Computed values

Compound & Symmetry & Case & Theory & Remark & Result \\
\hline
zinc-blende ZnSe & - & W-for-Zn substitution & r²SCAN with HSE06 band edges & - & emission width at 300 K (hole capture at charge +1) 0.36 eV \\
orthorhombic Mg5Se4S & Immm & Mg vacancy, site 2a at 0 0 0 & r²SCAN with HSE06 band edges & further charges may be stable & emission width at 300 K (electron capture at charge -1) 0.41 eV \\
orthorhombic CdZn4Se4S & Imm2 & F-for-S substitution & r²SCAN with HSE06 band edges & - & emission width at 300 K (hole capture at charge -1) 0.43 eV \\
orthorhombic silver gallium sulfide & - & Ga interstitial & r²SCAN with HSE06 band edges & further charges may be stable & emission width at 300 K (electron capture at charge +2) 0.33 eV \\